Task: estimate the GGA-PBEsol result for Cs2CaZn2S4 in C2/m, no. 12 (remark: without LO-TO splitting).
Answer: top zone-centre optical mode 318 cm^-1